At the r2SCAN+rVV10 level, the etch step (*O)SiF2(CH3) + HF(g) + H2O(g) → *OH + H2O(g) + SiF3(CH3)(g) (HF breaking the last Si-O back bond, with H2O as the proton's relay) on single-silanol-terminated (101) surface of α-cristobalite SiO2 with a hydroxyl density of 4.9 nm⁻² (1.63 nm² cell) shows a highest occupied level of the slab (after the step, with any gaseous product gone, relative to vacuum) of -8.08 eV, a lowest unoccupied level of the slab (after the step, with any gaseous product gone, relative to vacuum) of -1.50 eV and a change in the cell's outward dipole (after the step, with any gaseous product gone, from the surface before the step) of -0.03 e Å.